[HSE06 ΔSCF on r²SCAN geometries] low-density non-crystalline InGaZnO₄ (mass density 5.24 g/cm³), Ga atom (neighbours O at 1.84, 1.86 and 1.89 Å; H at 1.53 Å; nearest metal Zn at 2.85 Å; 1.53 Å from the defect) at an O vacancy holding one H (charge -1; as H on metal; the missing O was bonded to 2 In and 1 Ga; nearest metals In at 1.6 Å, In at 2.0 Å, In at 2.9 Å, In at 3.5 Å and Ga at 3.5 Å) (remark: not checked against measurements; a learned potential made the glass; metals trap two of the electrons, and in HSE06 such forms are almost never as stable as charge +1; without the cell's charged background, about 0.2 eV higher per unit of positive charge): Ga 2p core-level shift (CLS) from the mean Ga binding energy in the pristine film = 0.29 eV